crystal	space group	functional	net spin moment [μ_B/atom]
YScZrPbB3N	P-6m2, hexagonal	DFT-r2SCAN	0.00